First-principles data

HfTiInN [#164] by r2SCAN+SOC => mean density of states in a window of roughly ±0.2 eV centred on E_F 0.407 states/eV per atom
AuCu2InS4 [#121], neutral gold vacancy (V_Au), 32-atom supercell by mBEEF (remark: doubtful: the average over energy may be far from the value at the Fermi level itself, and can even change the other way) => mean density of states in a window of roughly ±0.4 eV centred on E_F 0.644 states/eV per atom
Zr3TiCo4Ni4Zn4 [#121] by DFT (PBEsol) => volume 13 Å³/atom
TiMo3Te8 [Cm], neutral Te vacancy (site 2 of 4), 24-atom cell by r2SCAN+rVV10 => mean density of states in a window of roughly ±0.4 eV centred on E_F 0.515 states/eV per atom
FrLiPo [P4/nmm], (100) surface, 7.7 Å film by DFT (PBEsol) => surface formation energy 0.3 J m⁻²
CaNi2Ga [P63/mmc], (11-20) surface, 10.2 Å film by vdW-DF2 => electron work function 4.2 eV
PtPd6Ag2 (100) surface [#12], film thickness 8.3 Å by TM (remark: doubtful: it includes the strain energy of another functional's geometry) => surface formation energy 2.0 J m⁻²
bismuth selenobromide (BiSeBr), neutral bismuth vacancy (V_Bi) in a sheet, 36-atom supercell by hybrid DFT (HSE06) => calculated maximum bandgap in the neighbourhood of the Fermi energy 1.323 eV, calculated E_gap (HOMO-LUMO) 0.874 eV, cell spin magnetic moment 3 μ_B, maximum spin magnetic moment on a single atom 0.525 μ_B
VNiGe (001) surface [#62], film thickness 14.0 Å by DFT (PBEsol) => mean density of states in a window of roughly ±0.2 eV centred on E_F 0.886 states/eV per atom
In7Te10 [#155], nickel replacing tellurium (Ni_Te) (site 5 of 5), 1 of 20 replaced by M08-SO => calculated maximum bandgap in the neighbourhood of the Fermi energy 3.151 eV, calculated E_gap (HOMO-LUMO) 3.151 eV
Ga2AlN2As [Pm], neutral As interstitial, 24-atom cell by mBEEF => mean density of states in a window of roughly ±0.4 eV centred on E_F 0.110 states/eV per atom
Pt4Ag, (101)-oriented slab, film thickness ~10 Å, {531}-oriented with respect to the parent cubic axes, Ni in place of the outermost Pt by HISS => magnetic moment 0.3 Bohr magnetons per atom
Sn2SiGe2 [C2/m] by DFT (r2SCAN) => mean density of states in a window of roughly ±0.2 eV centred on E_F 0.474 states/eV per atom
Ca2RuIr3Si4 [#115], strontium replacing calcium (Sr_Ca), 1 of 8 replaced by r2SCAN+SOC => energy of substitution 0.4 eV
SiCO4 [#1] by DFT (r2SCAN) => mixing energy relative to SiO2 and CO2 in the P1 structure 31.89 meV/atom
calcium iridate (CaIrO3) [#148], (0001) facet, film thickness 19.4 Å by hybrid DFT (HSE06) (remark: doubtful: it includes the strain energy of another functional's geometry) => surface formation energy 0.7 J m⁻²
LaIr2Al3 (110) surface [#63], film thickness 12.3 Å by PET-OMat-S (machine-learned potential) => surface formation energy 1.3 J m⁻²
Ti4NbCN4 (110) surface [#139], film thickness 8.5 Å by HISS => mean density of states in a window of roughly ±0.2 eV centred on E_F 0.290 states/eV per atom
RbAgO2 [C2/c], P substituting for O, 1 in 16 by BEEF-vdW (remark: doubtful: it includes the strain energy of another functional's geometry) => energy of substitution 2.3 eV
Fe4Co3 [#139] by DFT (PBEsol) (remark: without LO-TO splitting) => highest optical phonon frequency at Γ 304 1/cm
Ti2RhSi2 (100) surface [#127], film thickness 9.1 Å by DFT (r2SCAN) => average nearest-neighbor distance ⟨d_NN⟩ 2.460 Å, vertical distance between the film's topmost and bottommost nuclei 8.099 Å, shortest interatomic contact 2.326 Å
HgSnS [#2], neutral sulfur vacancy (V_S), 36-atom supercell by hybrid DFT (HSE06) => calculated E_gap (HOMO-LUMO) 0.000 eV
HgSn3SbAs [P21/m], (010) surface, 6.1 Å film by DFT (PBEsol) => surface formation energy 0.4 J m⁻²
VPtPd6 [#123] by DFT (PBEsol) => magnetic moment 0.0 Bohr magnetons per atom
Ti3Te2 [#139], neutral tellurium on the titanium site (Te_Ti) (9-fold site), 45-atom supercell, Ti-rich conditions by PET-MAD-S 1.6 (machine-learned potential) (remark: doubtful: it includes the strain energy of another functional's geometry) => ΔE_f 2.5 eV
Ba4Mg3Ag (110) surface [#123], film thickness 14.8 Å by HISS => calculated bandgap 0.0 eV
Ti2RuPt5 [#55], neutral platinum vacancy (V_Pt) (site 3 of 3), 32-atom supercell by DFT (r2SCAN) => mean density of states in a window of roughly ±0.4 eV centred on E_F 0.523 states/eV per atom
Sr2Cu4AsSb3 [#115], neutral arsenic on the antimony site (As_Sb) (4-fold site), 30-atom supercell, referenced to the pure elements by hybrid DFT (HSE06) (remark: doubtful: it includes the strain energy of another functional's geometry) => ΔE_f -0.1 eV
AlHfNbO6 [#102], neutral niobium vacancy (V_Nb), 36-atom supercell, referenced to the pure elements by DFT-LDA (remark: doubtful: it includes the strain energy of another functional's geometry) => ΔE_f 17.7 eV
Sb2Se2Te [R3m], Ge substituting for Te, 1 in 7 by HSE06+D3(BJ) => calculated maximum bandgap in the neighbourhood of the Fermi energy 0.264 eV, calculated E_gap (HOMO-LUMO) 0.141 eV
Ti4Pt4AlInSb2 [#82] by PET-OMat-S+D3(BJ) (machine-learned potential) => volume 19 Å³/atom
Ba2In3Bi2, (100)-oriented slab, ~12 Å thick, indexed on the ordered crystal's axes, outermost Bi replaced by Sb by DFT (PBEsol) => electron work function 3.4 eV